DFT results

Calculations on an O atom (bonded to 3 In and 1 Ga; 2.72 Å from the defect) at an O vacancy holding two H (charge 0; as two H on metals; the missing O was bonded to 1 In and 2 Ga; nearest metals Ga at 1.9 Å, Ga at 2.0 Å, In at 2.3 Å, In at 3.2 Å and Ga at 3.2 Å) in amorphous oxide of In and Ga in the atomic ratio 3:1 with HSE06 on r²SCAN geometries (remark: such values missed their lab check; a learned potential made the glass) yield a ¹⁷O quadrupole coupling constant (C_Q) of -2.99 MHz.
With r²SCAN + Landauer transport, we obtain for Ta at the Σ9 (221)[1-10] symmetric tilt grain boundary in bcc Mo (substituting for Mo, 1.12 solute atoms per nm²) (remark: this method missed its lab check on pure metals' clean boundaries; may not be converged) an added area-specific resistance vs. the undoped boundary of -0.079 fΩ m², a RA of 0.815 fΩ m², a mean electron reflection probability of 49.4 % and a Landauer conductance per unit cross-sectional area of 0.6058 ×10¹⁵ S/m².
Calculations on dissociative ionization of gas-phase SiF3(NCO) by electron impact to give SiF2(NCO)⁺ + F + 2e⁻ with ωB97M-V//ωB97X-D3(BJ) (remark: not checked against measurements) yield a thermochemical threshold at 0 K of 15.16 eV.
Calculations on ZrO2 in the tetragonal P42/nmc phase with 6.25% silicon substitution on the cation sublattice (0% biaxial strain relative to the polar phase's (111) plane, lowest-energy orientation for this phase, one Zr30Si2O64 SQS cell) with r²SCAN+rVV10 (remark: this method missed its lab check; functionals disagree widely) yield a ⟨ε^S⟩, static relative permittivity of 47.2, a clamped out-of-plane static dielectric constant, with the fourfold axis tilted about 55° from the normal of 40.2, a smallest principal component of the clamped static dielectric tensor of 19.6, an intermediate principal component of the static permittivity tensor (clamped) of 47.2 and a highest principal component of the static clamped-strain permittivity of 74.9.
With DFT (LDA), we obtain for Pca21-phase HfO2 doped with 6.25% La and 6.25% Al (cation-site basis) and containing 3.12% compensating O vacancies (O-site basis) (zero external stress, one special quasi-random Hf28La2Al2O62 cell, domain-wall-free switching with interchange of the spacer and polar layers) (remark: the same calculation in r2SCAN+rVV10 missed its lab check; the polar phase is strongly distorted; includes an atom's hop to another site; real films switch at far lower fields) a homogeneous-switching coercive field from the path's steepest slope, forward of 7.4 MV/cm and an Ec,int from the path's maximum slope, backward direction of 6.7 MV/cm.
With DFT (r2SCAN), we obtain for Co at the Σ5 (001) twist grain boundary in fcc Cu (one solute atom per 0.64 nm²) (remark: this method missed its lab check) a solute segregation energy to the lowest-energy site from a substitutional site in bulk Cu (negative if bound) of -0.07 eV.
With RPBE//rev-vdW-DF2, we obtain for Al(CH3)Cl(ads) → Al(CH3)(ads) + Cl(ads) on the Ru(0001) surface (remark: this method puts whole depositions too far uphill) a ΔE of reaction with adsorbates at infinite separation of -0.32 eV.
Calculations on the gas-phase reaction Ti(OMe)4 → TiH(OMe)3 + HCHO with ωB97M(2)//PBE0-D3(BJ) (remark: not checked against measurements) yield a ΔH_298K for the reaction of 230.1 kJ mol⁻¹.
Calculations on zinc-blende SiC (3C, F-43m) with 3.7% Bi substitution on the C sublattice (1.8×10²¹ dopants/cm³) (periodic charge-neutral doping, pristine r2SCAN lattice constants, SOC not included) with LAK on r²SCAN geometries (remark: the same calculation in HSE06 missed its lab check) yield an optical mass m_opt of the unperturbed host bands filled to the same electron concentration of 0.388 m₀ and a rigid-band unscreened plasma energy of the pristine host at equal electron density of 2.52 eV.
Calculations on an In atom (bonded to 5 O at 2.07 to 2.28 Å) in amorphous indium gallium zinc oxide with an atomic ratio of In:Ga:Zn = 4:2:3 (pristine structure from quench run 2) with LAK on r²SCAN geometries (remark: such values missed their lab check, which had only other elements; a learned potential made the glass) yield a ¹¹⁵In nuclear quadrupole coupling constant (C_Q) of -293 MHz.
With DFT (r2SCAN), we obtain for an N vacancy near the interface of Si3N4 on the polar faces of Al0.25Ga0.75N (2.3 Å into amorphous Si3N4 from interface 2 (N face, (000-1), of Al0.25Ga0.75N), site bonded to 3 Si) (remark: one site in one model; a metastable level in HSE06; the glass itself may hold the carrier; a nearby site is lower; a lower state of another sort isn't counted; the defect moves or rebonds away from this site; the same calculation in HSE06 missed its lab check) a +1/0 CTL relative to the Al0.25Ga0.75N VBM of 2.44 eV.
Calculations on the etch step (*N)2(*NH)SiF + MeOH(g) → (*N)2SiF(OCH3)···*NH2 (MeOH adding across the Si-N back bond (to *NH)) on β-phase Si3N4(0001) with mixed surface termination, 6.0 NH2 plus 6.0 NH per nm² (1.50 nm² supercell) with r²SCAN+rVV10 (remark: this method missed its lab check on barriers) yield a forward activation barrier starting from the adsorbed reactant of 1.88 eV, an ETS − E_separated reactants of 1.37 eV and an Eb,rev of 0.80 eV.
With DFT (r2SCAN), we obtain for an isolated [2-1-10] wire in vacuum, 0.48 nm in diameter, of TaSi2 (space group P6222) (6 atoms/cell, cell formula Ta2Si4) (remark: not checked against measurements; partly reconstructed from the ideal cut) an energy ΔE above the bulk crystalline phase (T = 0 K) of 1.475 eV per atom and an effective surface energy γ_eff at 0 K (excess energy per nominal area) of 1.97 J m-2.
Calculations on a Ga atom (bonded to 4 O; 3.36 Å from the defect) at an O vacancy (charge 0; the missing O was bonded to 2 In and 1 Ga; nearest metals Ga at 1.5 Å, In at 1.8 Å, In at 2.5 Å, Ga at 3.4 Å and Zn at 3.5 Å) in amorphous indium gallium zinc oxide with an atomic ratio of In:Ga:Zn = 3:1:2 with DFT (r2SCAN) (remark: such values missed their lab check; a learned potential made the glass) yield a ⁷¹Ga quadrupolar coupling constant C_Q of -17.6 MHz and an EFG tensor asymmetry of 0.55.
With HSE06 ΔSCF on r²SCAN geometries, we obtain for the metal atom (of those within 4 Å) whose 1s level changes most at an O vacancy (charge +2) in amorphous InGaZnO4 (cooled at 3 K/ps) (remark: not checked against measurements; a learned potential made the glass; some sites include a lasting rearrangement of the glass) a site-to-site variation (1σ) in the In 3d core-level shift across the 11 sites where the atom in question is In of 0.29 eV and a site-to-site variation (1σ) in the Zn 2p core-level shift across the 11 sites where the atom in question is Zn of 0.30 eV.
Calculations on a Sn atom (bonded to 4 N, and to O and Ir of the surface) of intact adsorbed Sn(NMe2)4 on O-covered Ir(111) (0.25 ML, fcc sites, 2×2) (θ = 0.98 nm⁻²) with RPBE ΔSCF on r²SCAN+rVV10 geometries (remark: not checked against measurements; partly dissociated, with a bond stretched by over 18%) yield a core-level Sn 3d5/2 binding-energy shift (relative to Sn bonded to 4 N in gaseous Sn(NMe2)4, after adding the adsorbate-free surface's work function) of -0.57 eV.
Calculations on Mn migration by the vacancy mechanism in RuAl (space group Pm-3m) (on Ru's site, paired with a vacancy of Ru) with DFT (r2SCAN) (remark: not checked against measurements; an upper bound; activation energies built on it missed their lab check) yield an Em (3D) of 2.24 eV and a maximum saddle-point energy of the dopant-moving jumps, with the lowest dopant–vacancy pair as zero of 2.12 eV.
Calculations on V2IrB2 (space group Pnnm) (r2SCAN-optimized geometry with lattice parameters c < a < b) with LAK yield a G/A (ballistic) across (001) of 0.669 ×10¹⁵ S/m², a G/A (ballistic) across (100) of 0.440 ×10¹⁵ S/m², a G/A (ballistic) across (010) of 0.527 ×10¹⁵ S/m², a G/A (ballistic) across (110) of 0.459 ×10¹⁵ S/m², a G/A (ballistic) across (101) of 0.637 ×10¹⁵ S/m² and a G/A (ballistic) across (011) of 0.661 ×10¹⁵ S/m².
Calculations on β-Ga2O3 (C2/m) with W on 8.33% of the Ga sites (3.2×10²¹ cm⁻³) (periodic array of neutral dopants, site beside 6 O, at the undoped r2SCAN lattice, site symmetry m, no spin-orbit coupling) with HSE06 on r²SCAN geometries (remark: not checked against measurements) yield an electron–dopant coupling strength (RMS matrix element × cell volume, Δk = 0.87 Å⁻¹, 1.74 eV from the CB edge) of 20 eV Å³.
Calculations on the elementary step cyclo[CCCH2CCHCHCHCH]* → cyclo[CCCH2CCCHCHCH]* + H* on the Al/Ir-terminated IrAl(110) surface with RPBE//rev-vdW-DF2 (remark: not checked against measurements) yield a ΔE of reaction with adsorbates at infinite separation of -0.32 eV.
Calculations on a vacancy of Al in wurtzite AlN (space group P63mc) (in its lowest form at each charge) with DFT (r2SCAN) (remark: not checked against measurements) yield a lowest eigenvalue of the elastic dipole tensor in charge state -3, with the Fermi level at the VBM (positive for lattice expansion) of -13.6 eV, a median eigenvalue of Pij for q = -3 and EF = Ev (positive = lattice expansion) of 22.0 eV and a largest principal elastic dipole component, q = -3, Fermi level referenced to and set at the VBM (positive sign for lattice dilation) of 22.0 eV.
Calculations on the gas-phase reaction BBr3(NH2Me) → BBr3 + MeNH2 with r²SCAN-D4//PBE0-D3(BJ) (remark: this method missed its lab check) yield a BDE_298 of 131.6 kJ mol⁻¹.
With HSE06-D3(BJ)//r²SCAN+rVV10, we obtain for the reaction In (adatom) + Si (top layer) → In (top layer) + Si (adatom) (incorporation of an adatom) on clean Si(001)-(2×1) (2.36 nm² supercell) (remark: not checked against measurements; includes a change in the dimers' buckling and spins; includes a rearrangement of the surface) a ΔE of incorporation (negative = energetically favorable) of 0.59 eV.
With rev-vdW-DF2, we obtain for an ordered monolayer of the thiol C12H10S (R-SH → RS* + ½ H2, R = biphenyl-4-yl) on clean Ag(111) single-crystal surface (areal density 3.47 nm⁻², 1-molecule supercell) (remark: without the metal adatoms that real thiolates bind) a number of adsorbate–surface bonds averaged over the molecules of 2 per molecule and a mean S_ads–Ag_surf bond length of 2.51 Å.